Computed values

According to r2SCAN+SOC, WRuN in P2/m has a formation energy of 0.01 eV per atom. At the SevenNet-0 (machine-learned potential) level, KSeO2Br in P2_1/m shows a formation energy of -1.18 eV per atom. At the GGA-PBEsol level, BaGa2O4 in I4_1/a shows a formation energy of -1.99 eV per atom. At the SevenNet-l3i5 (machine-learned potential) level, GaAl5SbAs5 in P3m1 shows a formation energy of -0.40 eV per atom. At the HSE06 hybrid DFT level, TaZrC2 in Pmmn (remark: doubtful: it includes the strain energy of another functional's geometry) shows a formation energy of -0.92 eV per atom. At the r2SCAN meta-GGA level, Sr4GeSI2 in P2/m shows a formation energy of -1.68 eV per atom. According to GGA-PBEsol, Ti3C2N in I4/mmm has a formation energy of -1.29 eV per atom. According to PBEsol+D3(BJ), Cs2Rb2HFBr2 in P2/m (remark: doubtful: it includes the strain energy of another functional's geometry) has a formation energy of -1.72 eV per atom. According to r2SCAN+D4, Al2B3As3Sb2 in Imm2 (remark: doubtful: it includes the strain energy of another functional's geometry) has a formation energy of 0.11 eV per atom. At the HSE06 hybrid DFT level, Ga2Al5P4Bi3 in R3m (remark: doubtful: it includes the strain energy of another functional's geometry) shows a formation energy of -0.27 eV per atom. At the r2SCAN meta-GGA level, ScPd2CuGa2 in P-3m1 shows a formation energy of -0.63 eV per atom. According to MS1, Bi3SbTe4I4 in P3m1 (remark: doubtful: it includes the strain energy of another functional's geometry) has a formation energy of -0.34 eV per atom. At the PBEsol+D3(BJ) level, In5GaP5As in Pmm2 (remark: doubtful: it includes the strain energy of another functional's geometry) shows a formation energy of -0.15 eV per atom. According to r2SCAN meta-GGA, SrB2SiS6 in P1 has a formation energy of -1.01 eV per atom. According to optB88-vdW, In2SSe2 in Cc (remark: doubtful: it includes the strain energy of another functional's geometry) has a formation energy of -0.55 eV per atom. According to GGA-PBEsol, RuCu7 in P4/mmm has a formation energy of 0.16 eV per atom. According to r2SCAN+rVV10, WMo2Se2Te4 in P-6m2 has a formation energy of -0.37 eV per atom. At the optB88-vdW level, YCuNiP2 in I-4m2 shows a formation energy of -0.81 eV per atom. According to LAK, Sc3Ir2Ga in P4/mmm has a formation energy of -1.02 eV per atom. At the GGA-PBEsol level, Pd2AuZn3 in P4/mmm shows a formation energy of -0.45 eV per atom. At the MACE-MPA-0 (machine-learned potential) level, Ba3MgO4 in Pmmm shows a formation energy of -2.38 eV per atom. At the HSE06 hybrid DFT level, BaSrAuZn in R3m shows a formation energy of -0.45 eV per atom. At the PET-MAD-S 1.6 (machine-learned potential) level, Pd3Si in C2/m shows a formation energy of -0.54 eV per atom. In experiments on Pd3Si (Pnma), the formation enthalpy is -253 kJ/mol (298 K). At the SG4 level, PdPbF6 in R-3 (remark: doubtful: it includes the strain energy of another functional's geometry) shows a formation energy of -1.67 eV per atom.